At the DFT-LDA level, Mg2CrMoN4 (P-3m1) (2 + 2 superlattice) shows a density of states within about 0.4 eV of the Fermi level of 0.091 states/eV per atom.

According to HSE06 hybrid DFT, KNaIn2As2 (No. 8) (1/1 SL) has a density of 4.164 g/cm³, a mean distance to the nearest neighbour of 2.873 Å, a lattice constant a of 10.88 Å, a lattice constant b of 4.288 Å, a lattice constant c of 7.679 Å and a β of the conventional cell of 100.6 °.

At the HSE06 hybrid DFT level, Co3Ni3Pt2 (No. 59) (2/2 SL) shows a density of states within about 0.4 eV of the Fermi level of 0.337 states/eV per atom, a spin polarisation near the Fermi level of -40.39 % and a largest spin moment on one atom of 2.218 μB.

At the DFT (PBEsol) level, Fe2SiSe (Cmcm) shows a theoretical band gap of 0.00 eV.